Computed values

We ran r²SCAN+rVV10 on the band of the N-H stretch of weakly hydrogen-bonded NH2 bonded to Si (one mode per cell) at the reacting site after the step N-H* + HfI4 → N-HfI3* + HI on β-Si3N4(0001) with 6.0 NH2 and 6.0 NH per nm² (1.5 nm² cell) (remark: not checked against measurements; the product may have lower forms) and found that its infrared intensity per cell for polarization perpendicular to the surface is 28 km/mol.
When the band of the antisymmetric deformation of CH3 bonded to C (2 modes per cell) at the reacting site after the step Si-H* + Si(nPr)(OMe)3 → Si-Si(nPr)(OMe)2* + MeOH on Si(100)-(2×1) with the dangling bond of each dimer atom saturated by H (cell area 1.2 nm²) is calculated with rev-vdW-DF2 (remark: not checked against measurements; the product may have lower forms), the infrared intensity per cell for polarization perpendicular to the surface is 3.9 km/mol.